1. FeCo4Ni7 (P-1), (001) surface, 12.0 Å film: MEAM (force field) surface energy 1.70 J/m2
2. (101)-oriented Pd4Si surface (P4/nbm), 9.1 Å film: HISS density of states within about 0.2 eV of the Fermi level 0.268 states/eV per atom
3. Hf2MnIr (Fm-3m), substitutional cobalt on the iridium site, 1 in 8: r2SCAN meta-GGA (remark: doubtful: it includes the strain energy of another functional's geometry) substitution energy 1.69 eV
4. TiSn3S6Se2 (P-3m1), neutral sulfur self-interstitial, 36-atom cell: vdW-DF-C09 calculated gap between filled and empty levels 0.034 eV
5. Ca2InBi5 (I4/mmm), neutral calcium on the bismuth site (next to 6 Bi, 4 Ca and 2 In), 32-atom cell, from the pure elements: AM05 (remark: doubtful: it includes the strain energy of another functional's geometry) formation energy -0.58 eV
6. K2TiRuO6 (Fm-3m), neutral interstitial boron atom, 40-atom cell, from the pure elements: GAM (remark: doubtful: it includes the strain energy of another functional's geometry) formation energy -2.47 eV
7. Na2BiInSe4 (P2/m), neutral sodium on the indium site, 32-atom cell, from the pure elements: r2SCAN meta-GGA formation energy 1.05 eV
8. W2Cr4GeSi (P4/mmm): DFT (PBEsol) volume 12.8 Å³/atom
9. LaRhGa (P-62m): DFT (PBEsol) bulk modulus 93 GPa
10. Cd3Zn3Se5Te (P3m1), Ga substituting for Zn (site 2 of 3), 1 in 12: r2SCAN meta-GGA (remark: doubtful: the moment doesn't fit the electron count, so bands are partly filled on this k-mesh) net spin moment of the cell 0.556 μB, largest spin moment on one atom 0.141 μB
11. Pt5NiGeSi2 (Amm2), (010) surface, 11.5 Å film: HISS density of states within about 0.2 eV of the Fermi level 0.170 states/eV per atom
12. Rb2Al2Se3S (P1): HSE06 hybrid DFT calculated band gap 3.76 eV
13. CaNi2 (P6_3/mmc): DFT-LDA (remark: doubtful: the average over energy may be far from the value at the Fermi level itself, and can even change the other way) density of states within about 0.4 eV of the Fermi level 0.917 states/eV per atom
14. Hf2S (dihafnium sulfide) (P6_3/mmc), substitutional palladium on the hafnium site, 2.08% Pd: rev-vdW-DF2 density of states within about 0.4 eV of the Fermi level 0.434 states/eV per atom
15. Ti3Pd5 (P4/mmm), substitutional arsenic on the titanium site (next to 10 Pd and 4 Ti), 1 in 12: r2SCAN meta-GGA substitution energy 1.52 eV
16. LaPtSn (P31m), In substituting for Sn, 1 in 9: r2SCAN meta-GGA density of states within about 0.4 eV of the Fermi level 0.307 states/eV per atom